Calculated properties

| Formula | Symmetry | Theory | Remark | Energy of mixing from Pt3Ge and Pt3Si in the I4/mcm structure [meV/atom] |
|---|---|---|---|---|
| Pt12Si3Ge | P-42m | DFT (PBEsol) | doubtful: the cell and its end members may not have kept one structure | 2.595 |